Simulation summary

* C(100)-(2×1):H diamond, one H per dimer atom, loaded with 2.0 adsorbed HF per nm², removal of one surface atom as CF2(g), in-plane supercell area: 1.01 nm2: RPBE//r2SCAN+rVV10 (remark: not checked against measurements; a rebuilt layer, which a real surface needn't reach; an upper bound) energy of removal at the most favourable site found, using surface ligands where any are needed 4.78 eV
* RuSi (Pm-3m, #221), isolated 2.27 nm thick (110) slab, 11-atomic-layer-thick film: r2SCAN (remark: not checked against measurements) energy per atom relative to the bulk crystal at 0 K 0.113 eV atom⁻¹, surface excess energy based on nominal area at 0 K 1.66 J/m2
* a-SiO2 with 2.1 OSiMe3/nm² and 2.1 OH/nm², etch step (*O)3Si(OSi(CH3)3) + HF(g) → (*O)2SiF(OSi(CH3)3) + *OH (HF breaking the Si-O back bond), reacting Si initially has O nearest neighbors at 1.59, 1.61, 1.65 and 1.65 Å and loses its bond to the one at 1.65 Å, 1.45 nm² cell: r2SCAN+rVV10 (remark: one patch of a glass that a learned potential made; one site of one small amorphous model; charges from the smooth valence density) Σq_Bader (gas-derived atoms, TS) -0.11 e, total QTAIM charge of the gas-derived atoms with the reaction products adsorbed -0.19 e
* Zn2SnO4 (P4_122, #91), oxygen-site arsenic, site 8d, coordination Zn ×3, Sn ×1, d_avg = 2.04 Å: DD-RSH-CAM (remark: a lower state may be missing; a further charge may be stable; this method missed its lab check) lowest stable charge state -1 e
* 4H-SiC (P63mc), Mg on Si's site next to S on C's site, 4H polytype, charge 0, on the Si site with 4 C at 1.88 to 1.89 Å and the C site with 4 Si at 1.89 Å, atom: Mg with 4 C at 2.03 to 2.60 Å and 1 S at 2.34 Å, part of the defect: r2SCAN ΔSCF (remark: such values missed their lab check, which had only other elements; the frozen core may make Mg's shifts 10 to 20% too large) ΔE_B(Mg 2p) relative to Mg_Si (q = -2) 1.17 eV, initial-state term of ΔE_B(Mg 2p) (reference: Mg on the Si site, defect charge -2) 1.18 eV, final-state relaxation contribution to the Mg 2p BE shift (reference: Mg on the Si sublattice at charge -2) -0.01 eV
* Ti2AlC (P6_3/mmc, #194), magnesium diffusing interstitially: r2SCAN μ(Mg) in the lowest-energy state 0 μB, defect relaxation volume in the ground state 17.1 Å³, shortest Mg-Al distance in the lowest-energy state 2.86 Å, shortest Mg-Ti distance in the lowest-energy state 2.91 Å
* bare α-Al2O3(0001), N atom (bonded to H and 2 C, and to Al of the surface) of intact adsorbed HNEt2, coverage 0.73 per nm²: PBEsol ΔSCF on r2SCAN+rVV10 geometries (remark: not checked against measurements) core-level N 1s binding-energy shift (relative to N bonded to H and 2 C in gaseous HNEt2) 1.35 eV
* clean InP(110) surface, Si atom (in Cl3Si; bonded to 3 Cl, and to P of the surface) of reacted SiCl4 (split into Cl3Si (on P) and Cl (on In)), adsorbed at a surface density of 0.68 × 10¹⁴ per cm²: r2SCAN ΔSCF on r2SCAN+rVV10 geometries (remark: not checked against measurements; other products may be lower) shift in Si 2p3/2 core ionisation energy relative to silicon attached to 4 Cl in SiCl4 gas -2.29 eV, initial-state contribution to the Si 2p3/2 core-level shift relative to Si bonded to 4 Cl in gas-phase SiCl4 -0.23 eV, final-state term of ΔBE(Si 2p3/2) vs. gas-phase SiCl4 (reference Si bonded to 4 Cl) -2.06 eV
* GeSe2 glass, reaction Se-Se + HCl → Se-Cl + H-Se of one molecule with one Se-Se bond, at a representative 2.35 Å bond whose attacked Se binds 1 Se and 1 Ge and whose leaving Se binds 1 Se and 1 Ge at 99° to the bond: PBE0-D3(BJ) on r2SCAN+rVV10 geometries (remark: the same calculation in r2SCAN+rVV10 missed its lab check on reaction energies; a learned potential made the glass) net reaction energy E_rxn (reference: molecule in vacuum and empty glass matrix, negative values favorable) 0.55 eV
* diffusion of the pair of substitutional Al and a vacancy on Ta sites along the Σ13 (31-40) twin boundary in WC-type TaN: RPBE (remark: not checked against measurements; not relaxed in its magnetic state) defect segregation energy with respect to bulk TaN (negative = bound) -1.80 eV
* amorphous In-Zn mixed oxide with a molar In-to-Zn ratio of 1:1, O atom (of a hydroxyl; neighbours Zn at 1.98 Å (which has 4 O), In at 2.15 Å (5 O), Zn at 2.20 Å (4 O); H at 1.004 Å; 1.0 Å from the defect) at interstitial H (charge +1; as a hydroxyl; nearest metals Zn at 2.5 Å, Zn at 2.5 Å, In at 2.6 Å, Zn at 2.9 Å and Zn at 2.9 Å): HSE06 ΔSCF on r2SCAN geometries (remark: a learned potential made the glass; without the cell's charged background, about 0.2 eV higher per unit of positive charge) O 1s core-level binding energy shift relative to the O average in the defect-free film 1.98 eV
* β-Si3N4(0001) with NH2 and NH coverages of 6.0 and 6.0 nm⁻², gain peak (mostly the bend of NH bonded to two Si; the higher in wavenumber of 2 such) in the infrared difference spectrum (after less before, reacting groups only, field normal to the surface, 20 cm-1 line width) of the step Ru(dmbd)(CO)3 → Ru(dmbd)(CO)2* + CO (dmbd = 2,3-dimethylbutadiene), slab model with a cell area of 1.5 nm²: r2SCAN+rVV10 (remark: such values missed their lab check in r2SCAN+rVV10; the product may have lower forms) harmonic wavenumber 1197 cm⁻¹
* decomposition of surface-bound MoOCl3 to surface-bound MoOCl2 and Cl on Mo(110) with 10.7 coadsorbed O atoms per nm², periodic surface cell of 1.12 square nanometres: RPBE//rev-vdW-DF2 (remark: the layer rearranges into a higher form than its reference, and a lower one may exist; an adsorbed state may be short-lived; it may split as it lands; a ligand has nearly left the adsorbed molecule; the layer has a lower arrangement that the search missed) activation energy (E_a) relative to the adsorbed reactant state 0.19 eV
* tetragonal (P4mm) PbZr0.5Ti0.5O3(001) sandwiched between short-circuited Pd(001) electrodes, 16 cation planes thick, ending in (Zr,Ti)O2 below and PbO above, ordered alloy, fcc Pd strained to fit the film, single domain, polarized toward the top interface: TASK on r2SCAN+rVV10 geometries (remark: not checked against measurements; sensitive to the k-mesh; sensitive to spin) E_⊥ in the film (normal to the film plane, negative if opposing P) 0.6 MV/cm
* amorphous Ga-Zn mixed oxide with a molar Ga-to-Zn ratio of 2:1, O atom (bonded to 1 Ga and 2 Zn at 1.81 to 1.96 Å), pristine, quenched model 5: HSE06 on r2SCAN geometries (remark: such values missed their lab check; a learned potential made the glass) C_Q (e²qQ/h) of ¹⁷O 5.24 MHz
* zinc-blende SiGe (F-43m), Au on Si's site, an ordered alloy, charge 0, spin 1/2, about Cs symmetry, nucleus: Si with 4 Ge at 2.35 to 2.40 Å, 4.78 Å from the atom with the most spin: r2SCAN on HSE06 geometries (remark: not the lowest state that a search found; the ground state is unsure; sensitive to the k-mesh; rough, as it's sensitive to the k-mesh; the isotropic part lacks core polarization) isotropic HFCC of ²⁹Si 9.93 MHz, anisotropic ²⁹Si hyperfine constant b (A∥ = a + 2b) 1.89 MHz
* Cu substituting for Si at the Σ5 (210)[001] symmetric tilt grain boundary in fluorite NiSi2, substituting for Si 2.4 Å from the boundary plane, one solute atom per 1.30 nm²: r2SCAN (remark: not checked against measurements) energy change on moving the solute from a substitutional site in bulk NiSi2 to the segregation site 0.07 eV
* W2N (I4_1/amd, #141), isolated 0.43 nm thick (100) slab, 2-atomic-layer-thick film: PBEsol on rescaled r2SCAN geometries (remark: this method missed its lab check on elements' work functions) workfunction ϕ 4.38 eV
* amorphous InGaZnO_x (In/Ga/Zn molar ratio 1/4/1), H atom (neighbours Ga at 1.82 Å (which has 4 O), Ga at 1.85 Å (5 O); nearest O at 2.64 and 2.69 Å) at an O vacancy holding one H (charge 0; as H on metal; the missing O was bonded to 2 Ga; nearest metals Ga at 1.7 Å, Ga at 2.1 Å, Ga at 2.7 Å, Zn at 2.8 Å and Zn at 3.1 Å): r2SCAN (remark: a learned potential made the glass; it may ionize in a larger cell; this form is never the stable one in HSE06) s contribution to the local spin moment in the PAW sphere 0.035 electrons
* outward diffusion of C at the Si-terminated MnP-type RhSi(011) surface, axes b < a < c, 1.3 C atoms/nm², from its most stable site up to 2.15 Å deep to that on the surface: r2SCAN+rVV10 on rescaled rev-vdW-DF2 geometries (remark: not checked against measurements; a lower route may have been missed) energy barrier for the entire pathway, neglecting zero-point vibrational energy 0.62 eV
* amorphous Ga-Zn mixed oxide with a molar Ga-to-Zn ratio of 1:2, O atom (bonded to 1 Ga and 3 Zn; 3.29 Å from the defect) at an O vacancy holding one H (charge -1; as H on metal; the missing O was bonded to 2 Ga and 1 Zn; nearest metals Zn at 1.8 Å, Ga at 1.9 Å, Ga at 2.1 Å, Zn at 2.7 Å and Ga at 3.4 Å): HSE06 on r2SCAN geometries (remark: such values missed their lab check; a learned potential made the glass; metals trap two of the electrons, and in HSE06 such forms are almost never as stable as charge +1) C_Q (e²qQ/h) of ¹⁷O -3.10 MHz
* zircon-type HfSiO4, silicon-site phosphorus paired with silicon-site phosphorus, most stable geometry for each charge state: DD-r2SCAN (remark: not checked against measurements) P_min (q = 0), lowest principal value of the elastic dipole tensor P_ij (P > 0 for expansion) 2.3 eV, intermediate eigenvalue of the elastic dipole tensor in charge state 0 (positive for lattice expansion) 3.0 eV, P_1 in the 0 charge state (elastic dipole principal values ordered P_1 ≥ P_2 ≥ P_3, positive for dilatation of the crystal) 7.0 eV
* CdTe, interstitial palladium: HSE06 nearest-neighbour Pd–Te distance, charge state +1 2.69 Å
* beta-Ga2O3 (C2/m, #12), gallium-site cerium, octahedral Ga position, defect charge +1, N_defect = 1 x 10^20 cm^-3, carrier scattering of phonons omitted: r2SCAN + T-matrix and Boltzmann transport (remark: this method missed its lab check on dopants that give free carriers; the defect's scattering is probably a little low) average inverse relaxation time for phonon-defect scattering at 1.5 THz (force-constant change ΔK only) 5.7 ns⁻¹, average inverse relaxation time for phonon-defect scattering at 2 THz (force-constant change ΔK only) 85 ns⁻¹, average inverse relaxation time for phonon-defect scattering at 3 THz (force-constant change ΔK only) 69 ns⁻¹, average inverse relaxation time for phonon-defect scattering at 4 THz (force-constant change ΔK only) 91 ns⁻¹, average inverse relaxation time for phonon-defect scattering at 6 THz (force-constant change ΔK only) 76 ns⁻¹